First-principles data

According to PBEsol+U, trigonal SrCoO6I (P312) has a volume of 13.1 Å³ per atom.
At the AM05 level, rhombohedral Ni5Pb (R32) shows a volume of 12.1 Å³ per atom.